{"formula": "KAcSiS4", "sg": "P21/m", "xc": "r2SCAN+rVV10", "hole mass (along b) [m_e]": 0.30}
{"formula": "Rh3Ge2", "sg": "P-3m1, #164", "xc": "r2SCAN", "colour CIELAB (L*)": 74, "colour CIELAB (a*)": 3, "colour CIELAB (b*)": -2, "colour CIELAB (C*)": 4}
{"formula": "NaPdH2", "sg": "P4/mmm, #123", "xc": "r2SCAN", "resistivity times mean free path along worst axis [×10⁻¹⁶ Ω m²]": 29.3}
{"formula": "SnGe2Se2S", "sg": "Cmc21, #36", "xc": "r2SCAN+rVV10", "hole mass (along a) [m_e]": 0.48, "hole mass (along c) [m_e]": 1.1, "hole mass (along b) [m_e]": 1.1}
{"formula": "Eu3RuO7", "sg": "Cmcm, #63", "xc": "r2SCAN", "hole mass (along c) [m_e]": 3.4, "hole mass (along b) [m_e]": 5.8, "hole mass (along a) [m_e]": 36}
{"formula": "CaMg4Ag", "sg": "Pmma", "xc": "r2SCAN", "field gradient Vzz (Ca) [×10²¹ V/m²]": 1.42, "field gradient's asymmetry (Ca)": 0.52, "quadrupole coupling size (Ca) [MHz]": 1.40, "highest NQR line (Ca) [MHz]": 0.292, "field gradient Vzz (Ag) [×10²¹ V/m²]": 2.10, "field gradient's asymmetry (Ag)": 0.84}
{"formula": "CuPd2Te4", "sg": "C2/m", "xc": "r2SCAN", "bulk modulus [GPa]": 71}
{"formula": "Li2Sr5Cl12", "sg": "C2/m, #12", "xc": "HSE06", "calculated band gap [eV]": 6.2}
{"formula": "BaB4Se7", "sg": "Pmn21, #31", "xc": "r2SCAN", "mean Bader charge (Ba) [e]": 1.50, "mean Bader charge (B) [e]": 0.80, "mean Bader charge (Se) [e]": -0.67}
{"formula": "Ag2RuO2F4", "sg": "C2/m, #12", "xc": "r2SCAN+rVV10", "electron mass (at 24° from the normal to the ab plane) [m_e]": 2.5, "electron mass (along b) [m_e]": 4.9, "electron mass (at 3° from [10−1]) [m_e]": 7.6}
{"formula": "CuAl2Se4", "sg": "I-42m, #121", "xc": "r2SCAN", "nearest neighbours (Al–Se) [Å]": 2.40, "nearest neighbours (Cu–Se) [Å]": 2.42}
{"formula": "La3Co2(CN)2N", "sg": "I4/mmm", "xc": "r2SCAN", "energy of formation [eV/atom]": -0.8}